## HfZr3S8 [R-3m]
r²SCAN + spin-orbit coupling results
remark: The undoped crystal's own electrons and holes change the coefficient by 10 μV/K or more up to 10¹⁸ per cm³ at 900 K, and the second set's often at heavier doping and lower temperature too. Those values hang on the gap, and on giving electrons and holes the same relaxation time. r2SCAN usually makes a gap too narrow. HSE06 gives these bands a gap of 1.60 eV
undoped Seebeck coefficient (a, 600 K): -569 μV/K
undoped Seebeck coefficient (a, 900 K): -337 μV/K
undoped Seebeck coefficient (c, 600 K): 370 μV/K
undoped Seebeck coefficient (c, 900 K): 235 μV/K

## Ba2Bi2O2S3 [C2/m]
HSE06 + spin-orbit coupling results
undoped Seebeck coefficient (900 K): -27 μV/K